First-principles data

DFT (r2SCAN) predicts that the thallium niobium oxide Tl3NbO4 (Imm2) has a unit-cell parameter a of 6.181 angstrom, a unit-cell parameter b of 8.410 angstrom, a lattice parameter c of 6.592 angstrom, a volumetric mass density of 7.463 g/cm3, a nearest-neighbor distance averaged over all atoms of 2.080 angstrom and a minimum first-shell coordination distance d_min of Tl of 2.443 angstrom.
DFT (PBEsol) gives B2 YIr a unit-cell parameter a of 3.384 angstrom, a volumetric mass density of 12.05 g/cm3, a nearest-neighbor distance averaged over all atoms of 2.930 angstrom and an average distance d_avg from Ir to the 8 nearest atoms of 2.930 angstrom. As measured, YIr (Pm-3m) has a = 3.4 Å.
DFT (r2SCAN) gives In4AlN5 (I-4m2) a unit-cell parameter a of 3.434 angstrom, a lattice parameter c of 24.45 angstrom, a volumetric mass density of 6.405 g/cm3 and a nearest-neighbor distance averaged over all atoms of 2.090 angstrom.
DFT (r2SCAN) predicts that Y3Zn2CdIn6 intermetallic (C2/m) (+1% uniaxial strain parallel to [010]) has a unit-cell parameter a of 11.03 angstrom, a unit-cell parameter b of 6.456 angstrom, a lattice parameter c of 7.767 angstrom, a volumetric mass density of 7.202 g/cm3, a nearest-neighbor distance averaged over all atoms of 3.149 angstrom and a minimum first-shell coordination distance d_min of Y of 3.146 angstrom.
DFT (PBEsol) gives the scandium indium aluminum nitride Sc2InAlN4 (P2/m) a unit-cell parameter a of 5.346 angstrom, a unit-cell parameter b of 3.154 angstrom, a lattice parameter c of 5.465 angstrom, a volumetric mass density of 5.505 g/cm3, a nearest-neighbor distance averaged over all atoms of 2.176 angstrom and an angle between the a and c axes of the conventional cell of 109.6 deg.
HSE06+D3 gives 1T-HfSe2 (P-3m1) a unit-cell parameter a of 3.737 angstrom, a lattice parameter c of 6.333 angstrom, a volumetric mass density of 7.293 g/cm3, a nearest-neighbor distance averaged over all atoms of 2.660 angstrom, a minimum first-shell coordination distance d_min of Se of 2.660 angstrom and a longest Se bond length in the first coordination shell of 2.660 angstrom. Experimentally, it has a = 3.748 Å (CdI2 type) and a density of 7.46 g/cm³.
hybrid DFT (HSE06) predicts that Pd3PtAg2S6 (P-3m1) (at 4 GPa) has a unit-cell parameter a of 6.916 angstrom, a lattice parameter c of 5.147 angstrom, a volumetric mass density of 7.183 g/cm3, a nearest-neighbor distance averaged over all atoms of 2.390 angstrom, a minimum first-shell coordination distance d_min of S of 2.308 angstrom and a longest S bond length in the first coordination shell of 2.381 angstrom.
DFT (r2SCAN) predicts that cubic CdS (F-43m) has a unit-cell parameter a of 5.883 angstrom, a volumetric mass density of 4.712 g/cm3, a nearest-neighbor distance averaged over all atoms of 2.548 angstrom, a minimum first-shell coordination distance d_min of S of 2.548 angstrom and a longest S bond length in the first coordination shell of 2.548 angstrom. When it is measured, a = 5.825 Å (cubic, 300 K) and the density is 4.82 g/cm³ (cubic).
r²SCAN+D3(BJ) gives Mo3SnS7Te (P3m1) a unit-cell parameter a of 3.317 angstrom, a lattice parameter c of 24.97 angstrom, a volumetric mass density of 5.295 g/cm3 and a nearest-neighbor distance averaged over all atoms of 2.477 angstrom.
DFT (r2SCAN) gives Pt2AgZn (P4/mmm) (at 6 GPa) (remark: doubtful: two programs disagree under PBEsol) a unit-cell parameter a of 2.811 angstrom and a lattice parameter c of 7.442 angstrom.
DFT (r2SCAN) gives the niobium vanadium oxide NbVO5 (Ama2) (under biaxial strain of +1.2% in the (001) plane) a unit-cell parameter a of 9.586 angstrom, a unit-cell parameter b of 7.820 angstrom, a lattice parameter c of 7.589 angstrom, a volumetric mass density of 2.614 g/cm3, a nearest-neighbor distance averaged over all atoms of 1.702 angstrom and a minimum first-shell coordination distance d_min of V of 1.700 angstrom.
DFT (r2SCAN) gives ordered Sn0.1Si0.4Ge0.5 (R3m) a unit-cell parameter a of 3.999 angstrom, a lattice parameter c of 49.16 angstrom, a volumetric mass density of 4.348 g/cm3 and a nearest-neighbor distance averaged over all atoms of 2.417 angstrom.
DFT (r2SCAN) gives double perovskite NaLa2TaO6 (under biaxial strain of -1.6% in the (010) plane) a unit-cell parameter a of 5.601 angstrom, a unit-cell parameter b of 6.064 angstrom, a lattice parameter c of 9.725 angstrom, a volumetric mass density of 7.033 g/cm3, a nearest-neighbor distance averaged over all atoms of 2.091 angstrom and a minimum first-shell coordination distance d_min of Na of 2.277 angstrom.
DFT (r2SCAN) predicts that the cobalt silicide CoSi (Pnma) (under biaxial strain of -2.4% in the (001) plane) has a unit-cell parameter a of 5.124 angstrom, a unit-cell parameter b of 2.824 angstrom, a lattice parameter c of 6.101 angstrom, a volumetric mass density of 6.548 g/cm3, a nearest-neighbor distance averaged over all atoms of 2.247 angstrom and a minimum first-shell coordination distance d_min of Co of 2.247 angstrom. In the lab, unstrained CoSi (P213) shows a density of 6.57 g/cm³.
hybrid DFT (HSE06) predicts that the rubidium gold hydride Rb2AuH5 (I4mm) (under biaxial strain of +1.2% in the (001) plane) has a unit-cell parameter a of 6.070 angstrom, a lattice parameter c of 8.918 angstrom, a volumetric mass density of 3.769 g/cm3, a nearest-neighbor distance averaged over all atoms of 2.024 angstrom, a minimum first-shell coordination distance d_min of Rb of 3.042 angstrom and a longest Rb bond length in the first coordination shell of 3.185 angstrom.
DFT (r2SCAN) predicts that the strontium copper zinc oxide Sr2CuZnO4 (P4/mmm) (under biaxial strain of +1% in the (001) plane) has a unit-cell parameter a of 3.814 angstrom, a lattice parameter c of 8.845 angstrom, a volumetric mass density of 4.750 g/cm3, a nearest-neighbor distance averaged over all atoms of 2.012 angstrom, a minimum first-shell coordination distance d_min of Zn of 1.751 angstrom and a longest Zn bond length in the first coordination shell of 1.751 angstrom.